Calculated properties

| formula | space group | theory | remark | total energy with respect to the R3 structure [meV per atom] |
|---|---|---|---|---|
| TiW | Pm-3m | rSCAN | doubtful: it includes the strain energy of another functional's geometry | 42.44 |
| NaBiTi2O6 | C2/m | DFT-PBE | - | 9.78 |
| ScAlO3 perovskite | - | rigid-ion Morse (force field) | - | 4.85 |
| Ag3SBr | R32 | DFT (LDA) | - | 39.10 |